Simulation summary

Formula  Symmetry  Case  Functional  Volume [Å³/atom]
Mo$_{3}$W  P2/m, monoclinic  uniaxially strained by -2.4% along [001]  PBEsol  15.3
S$_{3}$Se$_{7}$Sn$_{5}$  P3m1, trigonal  -  optB88-vdW  26.3
C$_{5}$HfSi$_{4}$  R3m, rhombohedral  -  GFN1-xTB (tight binding)  12.3
LiYCu4  F-43m  -1.5% uniaxial strain along [110]  LDA  13.9